Computed values

tetragonal AlCuFe (space group P4/nmm, No. 129), uudd state by DFT (PBEsol) → mean distance to the nearest neighbour 2.473 Å
tetragonal Ni<sub>2</sub>TaZn (space group P4/mmm, No. 123), using the MgTaNi<sub>2</sub> cell parameters by HSE06 hybrid DFT → density of states within about 0.2 eV of the Fermi level 0.315 states/eV per atom, mean Fermi velocity 6.172 10⁵ m/s
tetragonal AgHfSi<sub>2</sub> (space group P4/nmm, No. 129) by HSE03+SOC → calculated band gap 0.00 eV
tetragonal Sn<sub>2</sub>InNi<sub>4</sub>Sb (space group I4/mmm, No. 139) by HSE06 hybrid DFT → volume 17.6 Å³ per atom
orthorhombic IrWNb<sub>2</sub>O<sub>8</sub> (space group Imm2, No. 44) by LAK → density of states within about 0.4 eV of the Fermi level 0.394 states/eV per atom
tetragonal Ga<sub>2</sub>BeSiN<sub>4</sub> (space group I-42m, No. 121) by DFT (PBEsol) → mean electron mass 0.40 electron masses
hexagonal AlTi<sub>2</sub>N (space group P6<sub>3</sub>/mmc, No. 194) by MS2 → density of states within about 0.2 eV of the Fermi level 0.436 states/eV per atom
orthorhombic MoNbTe<sub>4</sub> (space group Amm2, No. 38), -1.6% axial strain in the [100] direction by r²SCAN+rVV10 → density of states within about 0.2 eV of the Fermi level 0.572 states/eV per atom, energy relative to the unstrained cell 2.378 meV/atom, uniaxial stress, positive in tension -1.770 GPa
zircon-type USiO<sub>4</sub> by DFT (PBEsol) → largest spin moment on one atom 1.656 μB
tetragonal MoBaS<sub>4</sub> (space group I4<sub>1</sub>/a, No. 88) by r2SCAN meta-GGA → mean electron mass 1.21 electron masses
tetragonal Y<sub>2</sub>Ba<sub>2</sub>O<sub>5</sub> (space group P4/mmm, No. 123) by r2SCAN meta-GGA → energy of formation -3.36 eV per atom
tetragonal RuCo<sub>4</sub>Si<sub>5</sub> (space group P4/m, No. 83) by HSE06 hybrid DFT → density of states within about 0.2 eV of the Fermi level 0.329 states/eV per atom
rhombohedral SnCaCl<sub>6</sub> (space group R-3, No. 148) by DFT (PBEsol) → calculated band gap 2.80 eV
Co4Cu3Al (space group Cm) by DFT (PBEsol) → reflectance at 589 nm 65.89 %, refractive index at 589 nm 2.511, extinction coefficient at 589 nm 4.138, refractive index at 193 nm 1.277, extinction coefficient at 193 nm 2.068
triclinic Pt<sub>2</sub>SnZrSe<sub>8</sub> (space group P1, No. 1) by HSE06 hybrid DFT → calculated smallest direct gap 1.526 eV
TaGeBi (space group P4/nmm) by PET-OMat-S (machine-learned potential) → shear modulus (Hill average) 62.95 GPa, Young's modulus (Hill average) 159.0 GPa, elastic constant C11 161.9 GPa, elastic constant C12 97.90 GPa, elastic constant C13 74.65 GPa, elastic constant C33 188.0 GPa
tetragonal LuCo2As2 (space group I4/mmm, No. 139) by DFT (PBEsol) → bulk modulus 143 GPa
orthorhombic HfSb<sub>2</sub> (space group Pnma, No. 62) by MACE-MPA-0 (machine-learned potential) (remark: without LO-TO splitting) → top optical phonon 173 cm⁻¹
Cr8Os (space group I4/mmm) by PET-OMat-S (machine-learned potential) → bulk modulus 218 GPa
tetragonal NiSc<sub>2</sub>Cd (space group P4/mmm, No. 123) by AM05 (remark: doubtful: it includes the strain energy of another functional's geometry) → energy of formation -0.39 eV per atom
C18H10Cl2O2S2 (space group P-1), -3.6% uniaxial strain along [100] by TASK (remark: doubtful) → mean electron mass 8.47 electron masses
tetragonal TiNb<sub>8</sub> (space group I4/mmm, No. 139), ε<sub>biax</sub> = -3.6% in the (100) plane, all other strains zero by DFT (PBEsol) → density of states within about 0.2 eV of the Fermi level 1.445 states/eV per atom, energy relative to the unstrained cell 59.08 meV/atom, mean in-plane stress, positive in tension -16.46 GPa
orthorhombic Ag<sub>3</sub>Ir<sub>3</sub>Ru<sub>2</sub> (space group Pmm2, No. 25) by PBEsol+DMFT → calculated band gap 0.00 eV
tetragonal Sn<sub>2</sub>Ag<sub>5</sub> (space group P4/mmm, No. 123) by MACE-MPA-0 (machine-learned potential) → volume 21.2 Å³ per atom